Calculated properties

Formula	System	Functional	Seebeck coefficient S at T = 300 K and doping concentration 1e+18 cm⁻³ [μV/K]	Seebeck coefficient S at T = 300 K and doping concentration 1e+19 cm⁻³ [μV/K]	Seebeck coefficient S at T = 300 K and doping concentration 1e+20 cm⁻³ [μV/K]	Seebeck coefficient S at T = 300 K and doping concentration 1e+21 cm⁻³ [μV/K]
zircon-type thulium orthovanadate	holes	hybrid DFT (HSE06)	705	507	310	132